First-principles data

When an O atom (bonded to 1 Ga and 2 Zn at 1.81 to 1.93 Å) in a-InGaZnO (In:Ga:Zn = 1:1:2) (defect-free, melt-quenched sample 5) is calculated with r²SCAN with semicore states (remark: such values missed their lab check; a learned potential made the glass), the C_Q (e²qQ/h) of ¹⁷O is 3.64 MHz.
When an O atom (bonded to 1 In and 2 Ga; 3.26 Å from the defect) at interstitial H (charge -1; as a hydroxyl; nearest metals Ga at 2.4 Å, Zn at 2.5 Å, Zn at 2.5 Å, In at 2.6 Å and In at 3.1 Å) in low-density amorphous structure of InGaZnO₄ at 5.24 grams per cubic centimetre is calculated with HSE06 on r²SCAN geometries (remark: such values missed their lab check; a learned potential made the glass; metals trap two of the electrons, and in HSE06 such forms are almost never as stable as charge +1; includes a lasting rearrangement of the glass), the C_Q (e²qQ/h) of ¹⁷O is 5.68 MHz.
When an O atom (bonded to 4 Ga at 1.97 to 2.15 Å) in amorphous Ga-Zn oxide (Ga:Zn = 5:1) (defect-free, quenched sample 1) is calculated with HSE06 on r²SCAN geometries (remark: such values missed their lab check; a learned potential made the glass), the C_Q (e²qQ/h) of ¹⁷O is -1.06 MHz.
When an O atom (bonded to 2 Ga and 1 Zn at 1.84 to 2.00 Å) in a-InGaZnO (In:Ga:Zn = 2:2:1) (defect-free, melt-quenched sample 3) is calculated with LAK on r²SCAN geometries (remark: such values missed their lab check; a learned potential made the glass), the C_Q (e²qQ/h) of ¹⁷O is 3.97 MHz.
When an O atom (bonded to 4 In at 2.11 to 2.23 Å) in amorphous In2O3 (defect-free, quenched sample 1) is calculated with r²SCAN (remark: such values missed their lab check; a learned potential made the glass; the sign means little, as η is near 1), the C_Q (e²qQ/h) of ¹⁷O is -2.09 MHz and the η_Q is 0.92.
When an O atom (bonded to 3 In at 2.07 to 2.09 Å) in amorphous In-Ga-Zn oxide (In:Ga:Zn = 10:1:1) (defect-free, quenched sample 2) is calculated with LAK on r²SCAN geometries (remark: such values missed their lab check; a learned potential made the glass), the C_Q (e²qQ/h) of ¹⁷O is 4.70 MHz.
When an O atom (bonded to 3 In and 1 Ga at 1.90 to 2.49 Å) in In-Ga-O in the amorphous phase (In:Ga at. ratio 3:1) (defect-free, melt-quenched sample 2) is calculated with HSE06 on r²SCAN geometries (remark: such values missed their lab check; a learned potential made the glass; the sign means little, as η is near 1), the C_Q (e²qQ/h) of ¹⁷O is 2.47 MHz.
We ran HSE06 on r²SCAN geometries on an O atom (bonded to 4 In; 2.06 Å from the defect) at interstitial H (charge -1; as a hydroxyl; nearest metals Ga at 2.4 Å, In at 2.6 Å, In at 2.7 Å, In at 2.8 Å and In at 3.2 Å) in a-InGaZnO (In:Ga:Zn = 4:1:1) (remark: such values missed their lab check; a learned potential made the glass; metals trap two of the electrons, and in HSE06 such forms are almost never as stable as charge +1; includes a lasting rearrangement of the glass) and found that its C_Q (e²qQ/h) of ¹⁷O is -2.12 MHz.
When an O atom (bonded to 1 In, 1 Ga and 2 Zn; 3.99 Å from the defect) at interstitial H (charge -1; as H on metal; nearest metals Ga at 1.6 Å, Ga at 2.1 Å, Zn at 2.9 Å, Ga at 3.2 Å and Ga at 3.2 Å) in a-InGaZnO (In:Ga:Zn = 2:1:2) is calculated with r²SCAN (remark: such values missed their lab check; a learned potential made the glass; usually not the lowest form at this charge), the C_Q (e²qQ/h) of ¹⁷O is 3.09 MHz and the η_Q is 0.25.
We ran LAK on r²SCAN geometries on an O atom (bonded to 3 In and 1 Ga at 1.85 to 2.36 Å) in a-InGaZnO (In:Ga:Zn = 3:1:2) (defect-free, melt-quenched sample 3) (remark: such values missed their lab check; a learned potential made the glass) and found that its C_Q (e²qQ/h) of ¹⁷O is -3.89 MHz.
We ran r²SCAN on an O atom (bonded to 3 Ga; 3.73 Å from the defect) at an O vacancy holding two H (charge +2; as one H on metal and a hydroxyl; the missing O was bonded to 3 Ga; nearest metals Ga at 1.8 Å, Ga at 1.8 Å, Ga at 2.6 Å, Ga at 3.1 Å and Ga at 3.5 Å) in Ga₂O₃ in the amorphous state (remark: such values missed their lab check; a learned potential made the glass) and found that its C_Q (e²qQ/h) of ¹⁷O is -4.76 MHz and its η_Q is 0.84.
When an O atom (bonded to 1 In, 1 Ga and 1 Zn; 3.45 Å from the defect) at interstitial H (charge +1; as a hydroxyl; nearest metals In at 2.7 Å, In at 2.8 Å, In at 2.9 Å, In at 2.9 Å and In at 3.0 Å) in a-InGaZnO (In:Ga:Zn = 2:3:1) is calculated with LAK on r²SCAN geometries (remark: such values missed their lab check; a learned potential made the glass), the C_Q (e²qQ/h) of ¹⁷O is 4.90 MHz.
We ran r²SCAN on an O atom (bonded to 1 In and 2 Ga; 3.41 Å from the defect) at an O vacancy (charge +2; the missing O was bonded to 1 In and 2 Ga; nearest metals Ga at 2.3 Å, Ga at 2.3 Å, Ga at 2.6 Å, Ga at 2.8 Å and In at 3.1 Å) in In-Ga-O in the amorphous phase (In:Ga at. ratio 1:1) (remark: such values missed their lab check; a learned potential made the glass) and found that its C_Q (e²qQ/h) of ¹⁷O is 2.57 MHz and its η_Q is 0.70.
When an O atom (bonded to 1 In and 3 Zn; 3.63 Å from the defect) at an O vacancy (charge +2; the missing O was bonded to 2 In and 2 Zn; nearest metals In at 2.5 Å, Zn at 2.6 Å, Zn at 2.6 Å, Zn at 2.6 Å and In at 2.7 Å) in amorphous In-Ga-Zn oxide (In:Ga:Zn = 5:1:6) is calculated with LAK on r²SCAN geometries (remark: such values missed their lab check; a learned potential made the glass), the C_Q (e²qQ/h) of ¹⁷O is -2.73 MHz.
We ran r²SCAN on an O atom (neighbours Ga at 1.89 Å (which has 4 O), In at 2.22 Å (5 O), In at 2.23 Å (5 O), In at 2.44 Å (6 O); 1.75 Å from the defect) at an O vacancy (charge +2; the missing O was bonded to 2 In and 1 Ga; nearest metals Ga at 2.0 Å, In at 2.0 Å, In at 2.9 Å, In at 3.4 Å and Ga at 3.5 Å) in a-InGaZnO (In:Ga:Zn = 1:2:1) (remark: such values missed their lab check; a learned potential made the glass; includes a lasting rearrangement of the glass) and found that its C_Q (e²qQ/h) of ¹⁷O is 2.98 MHz and its η_Q is 0.60.
We ran LAK on r²SCAN geometries on an O atom (bonded to 2 Ga and 1 Zn at 1.84 to 1.90 Å) in amorphous In-Ga-Zn oxide (In:Ga:Zn = 1:3:2) (defect-free, quenched sample 1) (remark: such values missed their lab check; a learned potential made the glass) and found that its C_Q (e²qQ/h) of ¹⁷O is 4.96 MHz.